DFT results

When orthorhombic Pt2Ge in #62 is calculated with PBEsol, the V/N is 15.3 Å³ per atom.
We ran r2SCAN on tetragonal Ca4SnP in #123 and found that its V/N is 30.9 Å³ per atom.
When orthorhombic Mn3CrGa2 in #38 is calculated with PBEsol, the V/N is 11.5 Å³ per atom.
We ran PET-MAD-S 1.6 (machine-learned potential) on triclinic PdGe3P2 in #1 and found that its V/N is 18.7 Å³ per atom.
We ran r2SCAN+D3(BJ)-ATM on BaMoSbO6 in P312 and found that its V/N is 15.5 Å³ per atom.
We ran SevenNet-l3i5 (machine-learned potential) on TiAu4 in I4/m and found that its V/N is 17.5 Å³ per atom.
When CdIn2SnAsP3 in Cm is calculated with r2SCAN, the V/N is 26.3 Å³ per atom.
When monoclinic Hg2Al5In3Sb8Te2 in #6 is calculated with N12, the V/N is 31.6 Å³ per atom.
When orthorhombic Au2Cu in #62 is calculated with PBEsol, the V/N is 15.2 Å³ per atom.
When monoclinic YFeRuAsP in #5 is calculated with r2SCAN, the V/N is 15.7 Å³ per atom.
We ran MACE-MPA-0 (machine-learned potential) on Pd5Au2Zn2 in C2/m and found that its V/N is 15.7 Å³ per atom.
When Rb2CuAuBr6 in I4/mmm is calculated with PET-OMat-S (machine-learned potential), the V/N is 33.6 Å³ per atom.